DFT results

Formula	Case	Method	Remark	Result
lone Zn ad-atom directly on MgO(100), with no layer in between	adsorption only, no surface reaction	PBEsol	the same calculation in r2SCAN+rVV10 missed its lab check	energy required to remove the adatom from the surface to vacuum as a free atom 0.19 eV
a-GaZnO (Ga:Zn = 1:5)	O atom (bonded to 1 Ga and 3 Zn; 3.57 Å from the defect) at interstitial H (charge +1; as a hydroxyl; nearest metals Zn at 2.6 Å, Zn at 2.6 Å, Zn at 2.7 Å, Zn at 3.1 Å and Ga at 3.4 Å)	r2SCAN	not checked against measurements; a learned potential made the glass; includes a lasting rearrangement of the glass; without the cell's charged background, about 0.2 eV higher per unit of positive charge; with the core hole its sign may differ	initial-state O 1s binding energy relative to the average for oxygen in the defect-free film 0.69 eV; initial-state oxygen 1s core-electron binding energy minus that of the same atom without the defect 0.30 eV
GaSb (gallium antimonide)	antisite Ga on the Sb sublattice, spin-polarized, total moment 0 μB at charge state 0 and 1 μB at charge state -1	HISS	the spin is unsure; such values missed their lab check	ħΩ (charge 0, 0/-1 configuration coordinate) 9 meV; E_rel (q = -1, from the q = 0 geometry) 0.62 eV; Huang–Rhys factor in charge state -1, starting from the geometry of charge state 0 39; ħΩ (charge -1, 0/-1 configuration coordinate) 16 meV; free-to-bound emission linewidth at 0 K (electron capture in charge state 0) 0.20 eV
intermediate 3 for Ge-O bond breaking by aqueous F⁻ in the GeO model cluster Ge(OH)-OGeOH	3 further explicit waters, etchant at 1 mol/L, associative path; at this point: adduct	B3LYP-D4/C-PCM	-	Ge–O distance to the leaving group 2.086 angstrom
reaction Hf(CH3O)(MeCp)2(NH)* + H* → Hf(MeCp)2(NH)* + CH3OH* on Hf/N-terminated HfN(100)	-	r2SCAN+rVV10//rev-vdW-DF2	the same calculation in rev-vdW-DF2 missed its lab check; a much lower path may exist; only an estimate, as no saddle converged	activation barrier from reactants adsorbed at infinite separation 3.24 eV
O + Ga(C₂H₅)₃ → OH + Ga(C₂H₄)(C₂H₅)₂ (abstraction, gas phase)	-	transition-state theory with Eckart tunneling on PBE0-D3(BJ)//ωB97X-D3(BJ)	in ωB97M-V at 300 °C it's limited by collisions, so only an upper bound; overstated, as the saddle lies below the reactants; the pair may be trapped as a complex	common logarithm of the high-pressure limiting rate coefficient in cm³ molecule⁻¹ s⁻¹ at 100 °C -9.2; common logarithm of the high-pressure limiting rate coefficient in cm³ molecule⁻¹ s⁻¹ at 200 °C -9.2; common logarithm of the high-pressure limiting rate coefficient in cm³ molecule⁻¹ s⁻¹ at 300 °C -9.1; common logarithm of the high-pressure limiting rate coefficient in cm³ molecule⁻¹ s⁻¹ at 400 °C -9.1
CH₃ adsorbate on Ir(211) predosed with 1.6 hfac per square nanometre	1.82 nm² cell, hfac: hexafluoroacetylacetonate	rev-vdW-DF2	this method missed its lab check on clean surfaces	energy of adsorption (negative = exothermic) -2.75 eV
protonolysis reaction BBr(OCH₃)₂(g) + CH₃OH(g) → B(OCH₃)₃(g) + HBr(g)	-	transition-state theory with Eckart tunneling on ωB97M-V//ωB97X-D3(BJ)	this method missed its lab check on rates; overstated, as the saddle lies below the reactants	common logarithm of the high-pressure limiting rate coefficient in cm³ molecule⁻¹ s⁻¹ at 100 °C -15.7; common logarithm of the high-pressure limiting rate coefficient in cm³ molecule⁻¹ s⁻¹ at 200 °C -15.6; common logarithm of the high-pressure limiting rate coefficient in cm³ molecule⁻¹ s⁻¹ at 300 °C -15.5; common logarithm of the high-pressure limiting rate coefficient in cm³ molecule⁻¹ s⁻¹ at 400 °C -15.3
amorphous SiO2 with 2.1 OSiMe3 and 2.1 OH per nm²	one impact of a neutral 50 eV Ar atom, incident along the normal, aimed at a point 0.1 Å from the highest Si atom, on a line that passes 1.55 Å from H 1.8 Å above the top and 1.67 Å from H 1.9 Å above the top, slab at 0 K, depths below the host's highest atom, negative above it	r2SCAN molecular dynamics	the total energy wasn't well conserved; one trajectory, not a mean; a learned potential made the glass	potential energy gain after 24.6 fs 24.72 eV; potential energy gain after 51.1 fs 17.73 eV; potential energy gain after 74.4 fs 25.33 eV; potential energy gain after 114.7 fs 29.76 eV; potential energy gain after 317.2 fs 18.92 eV
reaction 1/2 [ScCl3]2(g) + 4 SiH3N(CH3)2(g) → ScSi(s) + 4 CH3NCH2(g) + 3 SiH3Cl(g) + 7/2 H2(g)	-	ωB97M(2) with measured sublimation enthalpies and rev-vdW-DF2's formation energy of the solid	the same calculation in ωB97M-V missed its lab check	298 K reaction enthalpy 6.70 eV
the reaction Ru(EtCp)2* + H* → Ru(EtCp)* + EtCpH* on Ru(10-15) precovered with 11.8 H per nm²	1.69 nm² cell, EtCpH: 1-ethylcyclopentadiene	RPBE//rev-vdW-DF2	an adsorbate's ring lies on the surface, and has nearly left its metal; an adsorbed state may be short-lived; the barrier may be too low, as DFT didn't follow the whole path; DFT didn't follow the whole path	activation barrier from reactants adsorbed at infinite separation 1.13 eV
Sc,V-codoped polar orthorhombic HfO₂ (Pca2₁) with 9.38% Sc and 9.38% V on the cation sites	σ = 0, Hf₂₆Sc₃V₃O₆₄ SQS (one configuration), monodomain, direction 1 = longest axis, direction 3 = +P defined from the fluorite structure	HSE06	not checked against measurements	elastic constant C44 79 GPa; elastic constant C55 44 GPa; elastic constant C66 62 GPa
pristine Rh(111) slab	band of the in-plane vibration of H bonded to three Rh (the lower in wavenumber of 2 such; one mode per cell) at the reacting site after the step SiH2Cl* → SiH2* + Cl* (earlier: SiH2Cl2 dissociates at its bond to Cl), cell area 1.0 nm²	rev-vdW-DF2	not checked against measurements; the product may have lower forms	integrated IR absorption intensity per cell, polarised along the surface normal 0.0 km/mol
an extra Ni atom in amorphous MgSiO3	charge +2, mean over cells' lowest sites	r2SCAN	this method missed its lab check; a learned potential made the glass	minimum interatomic distance to Ni 1.97 angstrom
S diffusion along the coincidence interface of Cu(111) with two sheets of graphene	surface cell ratio 12:13, relative rotation 16.1°, residual graphene strain -1.5% / -1.5%	RPBE+D4	the same calculation in r2SCAN missed its lab check; an idealized interface	segregation energy relative to the most stable site in bulk Cu (negative = favourable) -1.45 eV
amorphous InGaZnO_x (In/Ga/Zn molar ratio 2/1/2)	In atom (bonded to 5 O; 3.68 Å from the defect) at an O vacancy holding one H (charge -1; as H on metal; the missing O was bonded to 2 In and 1 Ga; nearest metals Ga at 1.6 Å, In at 1.6 Å, In at 2.8 Å, Ga at 3.2 Å and Zn at 3.5 Å)	HSE06 on r2SCAN geometries	such values missed their lab check, which had only other elements; a learned potential made the glass; it may ionize in a larger cell; metals trap two of the electrons, and in HSE06 such forms are almost never as stable as charge +1	¹¹⁵In NMR quadrupolar coupling parameter C_Q -407 MHz
short-circuited CoSi₂(001)/Hf₀.₅Zr₀.₅O₂(001)/CoSi₂(001) capacitor with a ferroelectric Pca2_1 film and Si-terminated electrodes	8 cation planes thick, ordered alloy, fluorite-type CoSi2 strained to fit the film, abrupt single-domain model, polarization counted from cubic fluorite, with 1/2 O added and 1/2 H added for each outermost cation at its top interface	r2SCAN+rVV10	not checked against measurements; the electrode is strained by up to 5.1%; an electrode reconstructed; electrons in the film probably pin an interface's barrier; such voltages were far off in lab checks, mostly with the wrong sign	built-in potential V_bi (n-type Schottky barrier at the top electrode minus that at the bottom, at D = 0) -0.11 V
an adatom of Ni on free-standing monolayer MoS2 (2H) under 2% biaxial compression	-	HSE06	such values missed their lab check	(+/0) charge transition level above the VBM 0.91 eV; (+/0) charge transition level below the CBM 1.59 eV; Fermi-level position of the +1/0 charge-state transition, with the vacuum level as zero -5.37 eV; (0/-) charge transition level above the VBM 2.73 eV; (0/-) charge transition level below the CBM -0.23 eV; Fermi-level position of the 0/-1 charge-state transition, with the vacuum level as zero -3.55 eV
[Ba(OH)₂(H₂O)₆] species in an aqueous medium	distorted square antiprismatic, singlet	B3LYP-D4/C-PCM with no outer waters	-	highest harmonic frequency 3845 1/cm
attack of HF₂⁻, accompanied by NH₄⁺, that cleaves the Zr–O bond of Zr(OH)₃-OZr(OH)₃ (a molecular model of ZrO₂) in water	reactants plus 3 explicit H2O, preformed etchant complex conc. 1 M, incoming group attaches to the metal first	LC-ωPBE-D3(BJ)/SMD//B3LYP-D4	this method missed its lab check; includes the metal's uptake of water; the metal may hold too few waters; forms with a further bridge, which can be much lower, were left out	ΔG of the reactant complex vs. separated reactants (25 °C) -65.6 kJ/mol; free energy of the Zr–F bond-forming transition state TS1 relative to the isolated reactants at 25 °C -52.1 kJ/mol; Gibbs free energy of the first intermediate (bond intact, new non-water ligand on the metal) relative to the separated reactants at 25 °C -117.3 kJ/mol; relative Gibbs free energy of transition state 2 vs. separated reactants, Zr–F bond forming and Zr–O bond breaking, at 25 °C -79.8 kJ/mol; G(INT2) − G(separated reactants) at 25 °C (bond intact, new non-aqua ligand on the metal) -147.4 kJ/mol; G(TS3, 2 H transfers) − ΣG(isolated reactants) at 25 °C -118.5 kJ/mol
Ge(100)-(2×1) with every dimer capped by one OH and one H, the OH groups aligned on one side of the row	Si atom (in HISi; bonded to H and I, and to 2 O of the surface) of reacted SiH2I2 (split into H3IO2Si (with H2O2 from the slab, with no bond to the surface), H (on Ge) and I (on Ge)), θ = 0.78 nm⁻²	r2SCAN ΔSCF on r2SCAN+rVV10 geometries	its lab check passed, but had no case like this; other products may be lower	Si 2p3/2 BE (vs. E_vac of the adsorbate-free surface, one-point calibration to experiment) 106.84 eV
beta-gallium oxide	C–vacancy complex (C_O–v_O), on O bonded to 4 Ga at 2.01 Å on average and O bonded to 3 Ga at 1.87 Å on average, magnetization 1 μB per cell at charge -1 and 0 μB per cell at charge -2, not the lowest-energy form at charge -1	r2SCAN + one-dimensional multiphonon theory with HSE06 coupling	one charge is never the lowest (negative U); the carrier changes its orbital on the way; such values missed their lab check badly, and real capture can be far faster	direct MPE electron capture cross section at 300 K (initial charge -1) 1.4e-18 cm²
amorphous In-Ga-Zn oxide (In:Ga:Zn = 1:3:2)	O atom (bonded to 1 In, 1 Ga and 2 Zn; 3.27 Å from the defect) at an O vacancy holding two H (charge 0; as two H on metals; the missing O was bonded to 1 Ga and 3 Zn; nearest metals Zn at 1.7 Å, Zn at 2.0 Å, Ga at 2.3 Å, Zn at 2.9 Å and Ga at 3.2 Å)	LAK on r2SCAN geometries	such values missed their lab check; a learned potential made the glass	¹⁷O QCC (C_Q) 3.04 MHz
SiCl₂N(CH₃)₂ adsorbed on the NiSi (010) facet terminated by nickel and silicon (b axis shortest, c axis longest)	-	rev-vdW-DF2	this method missed its lab check	ΔE_form against gas-phase CH₄, NH₃, SiH₄, HCl and H₂ -1.85 eV
amorphous InGaZnO_x (In/Ga/Zn molar ratio 2/1/3)	O atom (bonded to 1 In and 2 Zn at 1.90 to 2.11 Å), pristine structure from quench run 4	LAK on r2SCAN geometries	such values missed their lab check; a learned potential made the glass	¹⁷O QCC (C_Q) 3.20 MHz
amorphous Si₂N₂O with NH₂, OH and NH surface densities of 1.7, 3.4 and 3.4 nm⁻², respectively	etch step (*N)(*O)2Si(OH) + H2O(g) + H2O(g) → (*O)2Si(OH)2 + *NH + H2O(g) (H2O breaking the Si-N back bond, with a second H2O as the proton's relay), Si center with bond distances of 1.62, 1.63 and 1.63 Å to O and 1.71 Å to N before reaction, 1.71 Å bond cleaved, 1.18 nm² simulation cell	HSE06-D3(BJ)//r2SCAN+rVV10	one patch of a glass that a learned potential made; one site of one small amorphous model; the surface is metastable, as it has a lower form	calculated E_g of the thin slab before reaction, surface states included 5.24 eV; HOMO level of the slab before the etch step (E_vac = 0) -6.43 eV; position of the slab's lowest empty level prior to reaction, with the vacuum level set to zero -1.19 eV; calculated band gap of the thin slab at the transition state, including surface states 5.14 eV
Si (silicon)	substitutional Bi atom, charge 0, spin 1/2, about Td symmetry, nucleus: Si with 4 Si at 2.36 Å, 5.91 Å from the atom with the most spin, mean of 24 alike	DD-PBE0 on HSE06 geometries	the cell is far too small for this state	spin-up minus spin-down electron count in the atom's Voronoi cell 0.003 electrons
complex of one oxygen vacancy and 2 hydrogen atoms near the interface of Si₄O₅N₂ on Si(001)	distance from interface 1 into the amorphous Si₄O₅N₂: 1.5 Å	HSE06	one site in one model; shallow levels aren't counted	thermodynamically stable charge state across the entire band gap of Si 0.00 e
Te-doped Si₃Ge (P-4m2, 0.694% of Si sites substituted, 2.5×10²⁰ cm⁻³)	chemically ordered alloy, supercell of neutral dopants, mm2 dopant site with 2 Si and 2 Ge nearest neighbors, lattice constants from undoped r2SCAN, SOC not included	LAK on r2SCAN geometries	not checked against measurements; another form is close in energy, and other methods may prefer it; its carriers are neither clearly free nor bound	conduction band velocity renormalization v/v_undoped at the nominal Fermi level for one electron per dopant (corrected for Brillouin-zone folding) 0.94; spectral weight of the unfolded conduction band at the hypothetical E_F for n = N_dopant 74 %; Te-projected weight of the conduction band at the E_F expected for one electron per dopant 5.9 %; fraction of the conduction band on the replaced host atom prior to doping, at the filling level for one electron per dopant 0.5 %
4H-silicon carbide	S dopant on a C site next to a vanadium dopant on a Si site, 4H polytype, charge +2, spin 1/2, on the quasi-cubic site of C and the quasi-cubic site of Si, about Cs symmetry, nucleus: C with 4 Si at 1.86 to 1.89 Å, 4.01 Å from the atom with the most spin, mean of 2 alike	DD-PBE0 on HSE06 geometries	-	¹³C isotropic hyperfine parameter a_iso 7.53 MHz; dipolar ¹³C hyperfine coupling constant T (A∥ = a_iso + 2T) 1.08 MHz; spin-up minus spin-down electron count in the atom's Voronoi cell 0.009 electrons
O vacancy close to the o-HfO₂(100)/a-SiO₂ heterointerface	1.8 Å into the orthorhombic HfO2 from interface 1, total charge 0, reaction: the O vacancy + H2 → 2 H on its cations	r2SCAN+rVV10 + transition-state theory with a kT/h prefactor	one path at one site in one model; an end point may not be fully relaxed; more than one step, with one saddle converged; not checked against measurements	log10(k_forward [s⁻¹]), ZPE included, at 125 °C 8.4; log10(k_forward [s⁻¹]), ZPE included, at 400 °C 10.5
dissociation of adsorbed CH₃N(C)CH₂CH(CH₃)O into adsorbed CH₃N(C)CH₂C(CH₃)O and H on Ni(111)	-	RPBE//rev-vdW-DF2	not checked against measurements	reaction energy at infinite separation of the adsorbed species 0.53 eV